- orthorhombic copper zinc oxide Cu₃ZnO₄ (#65): DFT (PBEsol) E_f -0.7 eV atom⁻¹
- LaLuO3 (P3m1), +0.8% uniaxial strain along [0001]: DFT (PBE) (remark: without LO-TO splitting) highest phonon wavenumber at q = 0 (without LO–TO splitting) 509 cm^-1
- rhombohedral Al₄AsSb₃ (#160), +1% biaxial strain parallel to (0001): PET-OMat-S+D3(BJ) (machine-learned potential) elastic strain energy 2.102 meV/atom, average in-plane normal stress (+ tensile, − compressive) 1.188 GPa
- cubic rubidium mercury hydride RbHgH₃ (#221): DFT (r2SCAN) V/N 14 Å³ per atom